{"formula": "NiAl3O6", "sg": "R3", "xc": "r²SCAN", "volumetric mass density [g/cc]": 4.52, "energy relative to competing phases [meV atom⁻¹]": 42, "cohesive energy (E_coh) [eV/atom]": 5.95}
{"formula": "Ca2GaSnN3", "sg": "Pnma", "xc": "HSE", "formation energy [eV/atom]": -0.6}
{"formula": "Ca7La2Sm2O9", "sg": "I4/mmm", "xc": "r²SCAN", "remark": "4f moments left out", "net magnetic moment μ [μB/atom]": 0.1}
{"formula": "MoSi2O7", "sg": "P63/mmc", "xc": "r2SCAN+rVV10", "theoretical Eg [eV]": 1.4}
{"formula": "MnVO3", "sg": "Cc", "xc": "r2SCAN+U", "volumetric mass density [g/cc]": 4.92, "energy relative to competing phases [meV atom⁻¹]": 63}
{"formula": "Fe2PdS4", "sg": "P-1", "xc": "r2SCAN+rVV10", "net magnetic moment μ [μB/atom]": 0.0}
{"formula": "Ni2BeSi2", "sg": "P3m1", "xc": "r²SCAN", "net magnetic moment μ [μB/atom]": 0.0}
{"formula": "Ca3Ga3As4", "sg": "P21/m", "xc": "r²SCAN", "volumetric mass density [g/cc]": 4.50, "energy relative to competing phases [meV atom⁻¹]": 12, "cohesive energy (E_coh) [eV/atom]": 3.57}
{"formula": "Zn2CoF6", "sg": "Cmmm", "xc": "r2SCAN+U", "net magnetic moment μ [μB/atom]": 0.0}
{"formula": "NbSiO4", "sg": "P1", "xc": "r²SCAN", "largest atomic magnetic moment [μB]": 0.19, "saturation magnetization [T]": 0.00, "FM stabilisation energy against the most favourable competing order [meV per magnetic atom]": -11}
{"formula": "Mn2Co2Al4B", "sg": "P4/mmm", "xc": "r²SCAN", "cell volume per atom [Å³/atom]": 12}
{"formula": "GaC3N5", "sg": "Pm", "xc": "r2SCAN+rVV10", "cell volume per atom [Å³/atom]": 14}
{"formula": "Ac4Ni3Pt2Hf5Ge4As2F10", "sg": "R3m", "xc": "HSE", "formation energy [eV/atom]": -2.5}
{"formula": "Sr7Al6ZrO18 (12-32) surface", "sg": "R-3", "xc": "r²SCAN", "surface energy σ [J m⁻²]": 1.3}
{"formula": "FeAl15C12", "sg": "R3m", "case": "double counting: fixed, bands: r2scan, kelvin: 600", "xc": "r2SCAN+DMFT at 600 K with a fixed double counting", "minimum of the magnetic-ion character at the VBM and at the CBM (DMFT, 0 if gapless or if the gap is set by a wide band) [%]": 0.00}
{"formula": "Rb6Hg3PbSn2", "sg": "Cmcm", "xc": "r2SCAN+rVV10", "formation energy [eV/atom]": -0.2}